With HSE06 + spin-orbit coupling, we obtain for the Ga-doped a-Ti₀.₃₃Si₀.₆₇/Si contact (sample 2, dopant on Si site 4 in plane 3, with 4 Si neighbors) a ΔE_seg (bulk reference) of -0.86 eV and an electron SBH shift of 0.533 eV.